Calculated properties

InGaAlN3 (P3m1, No. 156), +1.5% biaxial (11-20) strain at constant perpendicular cell length; PBEsol; calculated band gap 0.99 eV
Ge2PtS3Se3, 2D sheet; PBE; calculated E_g (direct) 0.665 eV
PtCoOSe (R3m, No. 160), -3.6% biaxial (10-10) strain at constant perpendicular cell length; PBE; DOS within ~0.2 eV of E_F 0.396 states/eV per atom; average electron speed at the Fermi level 3.489 10⁵ m/s; avg. in-plane stress (+ = tension) -18.59 GPa
PtAuIn2Ge2 (R-3m, No. 166); PBE; DOS within ~0.2 eV of E_F 0.398 states/eV per atom
SnGeS2 (Pmc21, No. 26); rev-vdW-DF2; electron effective mass 0.32 mₑ
In3GaTeSe3 (P3m1, No. 156), at 0.5 gigapascals; PBE+D3(BJ); a 4.018 Å; c 16.62 Å; D_calc 5.564 g cm⁻³; average nearest-neighbor distance ⟨d_NN⟩ 2.643 Å; min. Te–1NN distance 2.793 Å; largest Te–ligand distance in the first coordination shell 2.793 Å
Ti2MnFe (P4/mmm, No. 123); vdW-DF-C09 (remark: doubtful: it includes the strain energy of another functional's geometry); ΔH_f -0.40 eV/atom
SnSiO4 (P21); PBEsol (remark: doubtful: it includes the strain energy of another functional's geometry); ΔH_f -2.06 eV/atom